Simulation summary

orthorhombic K₃AsS₄ (potassium tetrathioarsenate) (Pnma); r2SCAN+rVV10; electron mass (along b) 0.60 m_e; electron mass (along a) 2.0 m_e; electron mass (along c) 2.5 m_e
rhombohedral Sr₆Bi₂Ga₁₂O₂₇ (R3); r2SCAN; electron mass (in the ab plane) 5.0 m_e; electron mass (along c) 0.59 m_e
monoclinic Na₅AmO₆ (C2/m); r2SCAN; electron mass (along b) 10 m_e; electron mass (at 10° from the normal to the bc plane) 14 m_e; electron mass (at 10° from c) 24 m_e
CdIn2SiAs4 (I-42m); r2SCAN+rVV10; electron mass (in the ab plane) 0.056 m_e; electron mass (along c) 0.057 m_e
rhombohedral CaGa₂Br₆ (R3); r2SCAN+rVV10; electron mass (in the ab plane) 0.79 m_e; electron mass (along c) 3.8 m_e
trigonal Y₆MgSn₂S₁₄ (P3); r2SCAN; electron mass (in the ab plane) 4.3 m_e; electron mass (along c) 0.57 m_e
triclinic Rb₂KIF₆ (P1̄); r2SCAN; electron mass (at 8° from a) 1.6 m_e; electron mass (at 14° from b) 4.3 m_e; electron mass (at 9° from the normal to the ab plane) 7.9 m_e
tetragonal LiZnPS₄ (lithium zinc thiophosphate) (I4̄); r2SCAN; electron mass (in the ab plane) 1.9 m_e; electron mass (along c) 0.75 m_e